First-principles data

In₃AlNAs₃ [P3m1], +2.4% biaxial strain in the (0001) plane, other dimensions held; r²SCAN; E_strain: 13.17 meV atom⁻¹; mean in-plane stress (negative in compression): 3.518 GPa
In2HfBr2I4 [C2/m], +3% biaxial strain in the (100) plane, other dimensions held; r²SCAN; E_strain: 4.955 meV atom⁻¹; mean in-plane stress (negative in compression): 0.631 GPa
Föppl-structure LiO, +0.75% uniaxial strain along [1-100]; MACE-MPA-0 (machine-learned potential); E_strain: 0.207 meV atom⁻¹; uniaxial stress (tension positive): 1.015 GPa
Cd₂Hg₂Te₃S [P1], -3% uniaxial strain along [001], other dimensions held; mBEEF; E_strain: 5.113 meV atom⁻¹; uniaxial stress (tension positive): -1.628 GPa
ScSiSe₃ [R3̄], +1.5% biaxial strain in the (0001) plane; rev-vdW-DF2; E_strain: 3.678 meV atom⁻¹; mean in-plane stress (negative in compression): 1.670 GPa
C₆FI₂N₃O₆ [C2], +1% uniaxial strain along [001]; r²SCAN+D3(BJ); E_strain: 0.047 meV atom⁻¹; uniaxial stress (tension positive): 0.085 GPa
Na2Ta2Se3S [P3m1], +2% biaxial strain in the (0001) plane; SevenNet-l3i5 (machine-learned potential); E_strain: 8.348 meV atom⁻¹; mean in-plane stress (negative in compression): 3.254 GPa
Mo2SSe3 [P3m1], +3% biaxial strain in the (0001) plane; GFN1-xTB (tight binding) (remark: doubtful: it relaxed to a cell whose proportions differ from the given one's by over 8%); E_strain: 16.75 meV atom⁻¹; mean in-plane stress (negative in compression): 4.374 GPa
rhombohedral GeTe, +1.5% shear strain between [1-100] and [11-20]; OFR2; E_strain: 0.871 meV atom⁻¹; tangential stress: 0.639 GPa
Zr5NiZn4 [P4/mmm], -0.8% biaxial strain in the (001) plane; MACE-MPA-0 (machine-learned potential); E_strain: 0.708 meV atom⁻¹; mean in-plane stress (negative in compression): -0.777 GPa
MgGa₂SnN₄ [Pmm2], -2.4% uniaxial strain along [010]; r²SCAN; E_strain: 5.400 meV atom⁻¹; uniaxial stress (tension positive): -5.480 GPa
Sr₂SnO₄ [P2₁/c], +1.6% uniaxial strain along [010], other dimensions held; GGA-PBEsol; E_strain: 1.785 meV atom⁻¹; uniaxial stress (tension positive): 2.434 GPa
Hf2Ge [I4/mcm], +1.5% uniaxial strain along [110]; MACE-MPA-0 (machine-learned potential); E_strain: 2.772 meV atom⁻¹; uniaxial stress (tension positive): 3.052 GPa
In₃Ga₂BSb₆ [P3m1], -1% biaxial strain in the (11-20) plane; r²SCAN; E_strain: 1.833 meV atom⁻¹; mean in-plane stress (negative in compression): -0.996 GPa
MgSiO₃ [P2₁/c], +3% biaxial strain in the (100) plane, other dimensions held; r²SCAN+D3(BJ); E_strain: 11.96 meV atom⁻¹; mean in-plane stress (negative in compression): 5.293 GPa
Ti₄W₅ [I4/mmm], +3.6% uniaxial strain along [100]; EAM (force field); E_strain: 6.864 meV atom⁻¹; uniaxial stress (tension positive): 3.360 GPa
PbGe₃Si₁₄C₂ [Pm], +1% biaxial strain in the (100) plane; r²SCAN; E_strain: 2.513 meV atom⁻¹; mean in-plane stress (negative in compression): 2.090 GPa
B2 PdAl [Pm3̄m], -0.8% biaxial strain in the (001) plane; HSE (remark: doubtful: the k-mesh, or the interpolation on it, may be too coarse); E_strain: 0.908 meV atom⁻¹; mean in-plane stress (negative in compression): -1.060 GPa
AuAgS₄ [P2/c], +2% biaxial strain in the (001) plane; PET-OMat-S (machine-learned potential); E_strain: 2.742 meV atom⁻¹; mean in-plane stress (negative in compression): 0.976 GPa
In₂Al₃N₅ [C2/m], +2% biaxial strain in the (001) plane, other dimensions held; PET-MAD-S 1.6+D3(BJ) (machine-learned potential); E_strain: 13.59 meV atom⁻¹; mean in-plane stress (negative in compression): 10.26 GPa
Zr₂NiS₄ [Cm], -3% uniaxial strain along [010]; GFN1-xTB (tight binding) (remark: doubtful: it relaxed to a cell whose proportions differ from the given one's by over 8%); E_strain: 3.466 meV atom⁻¹; uniaxial stress (tension positive): -1.843 GPa
anti-CdI2-type Ta₂C, +3% biaxial strain in the (11-20) plane; PET-OMat-S (machine-learned potential); E_strain: 36.14 meV atom⁻¹; mean in-plane stress (negative in compression): 13.19 GPa
Ti₃RuZn₂ [P4/mmm], +1% uniaxial strain along [001]; MACE-MPA-0 (machine-learned potential); E_strain: 0.500 meV atom⁻¹; uniaxial stress (tension positive): 1.043 GPa
Bi₃As₅Te₆ [Pm], +1% biaxial strain in the (001) plane; N12; E_strain: 1.008 meV atom⁻¹; mean in-plane stress (negative in compression): 0.592 GPa
CrSi [P2₁3], +3% biaxial strain in the (110) plane, other dimensions held; r²SCAN (remark: doubtful); E_strain: 33.19 meV atom⁻¹
SnGeSeTe [Pm], +1.5% biaxial strain in the (001) plane; rev-vdW-DF2; E_strain: 2.522 meV atom⁻¹; mean in-plane stress (negative in compression): 0.998 GPa
Sr2Cu2O5 [Pbam], -2.4% uniaxial strain along [100]; HSEsol; E_strain: 3.237 meV atom⁻¹; uniaxial stress (tension positive): -3.684 GPa
Zr₅Te₄ [I4/m], -4.5% biaxial strain in the (001) plane, other dimensions held; CHGNet 0.3.0 (machine-learned potential); E_strain: 40.46 meV atom⁻¹; mean in-plane stress (negative in compression): -5.911 GPa
Ta2Co [I4/mcm], -0.8% uniaxial strain along [001]; PET-OMAD-S (machine-learned potential); E_strain: 0.663 meV atom⁻¹; uniaxial stress (tension positive): -1.783 GPa
Ru, -0.75% uniaxial strain along [11-20]; GFN1-xTB (tight binding); E_strain: 0.874 meV atom⁻¹; uniaxial stress (tension positive): -2.876 GPa
La₅Y₃Sb₈ [R3̄m], +1.5% biaxial strain in the (0001) plane; r²SCAN; E_strain: 4.242 meV atom⁻¹; mean in-plane stress (negative in compression): 1.370 GPa
Ag₃AsO₄ [R3c], +1% uniaxial strain along [11-20]; GGA-PBEsol; E_strain: 0.087 meV atom⁻¹; uniaxial stress (tension positive): 0.279 GPa